formula  space group  functional  formation enthalpy [eV per atom]  observed
AlCsTe4Zn2  C222_1, no. 20  HSE06+D3  -0.70  -
La4Ni13  R-3m  r²SCAN  -0.21  -
IPtSb  P4_2/mmc, no. 131  r2SCAN+rVV10  -0.38  -
Ge9Sn  P-1, no. 2  r²SCAN  0.01  -
Ni23O24Ru  C2/m, no. 12  r2SCAN+U  -1.18  -
HfPb  P4/nmm, no. 129  GGA-PBEsol  0.02  -
Al3GeRu4  Pmmm, no. 47  r²SCAN  -0.63  -
NaSiSrTe3  C2/m, no. 12  r²SCAN  -1.04  -
Al4PoSr2Te7  C2, no. 5  r2SCAN+rVV10  -0.95  -
Bi2Mg8O11  P-1  HSE06  -2.36  -
BPt4  P-3m1, no. 164  r²SCAN  -0.11  -
Hf5Hg2B8  P-3m1  r²SCAN  -0.87  -
AgCsSe4Y2  Cmcm, no. 63  r2SCAN+rVV10  -1.71  -
L11 CoPt  -  r²SCAN  -0.05  CoPt (P4/mmm): formation enthalpy -0.139 eV/atom (ordered)
C8Nb3Sc6  P-31m, no. 162  GGA-PBEsol  -0.62  -
WReON3H2  Pm  r2SCAN+rVV10  -0.75  -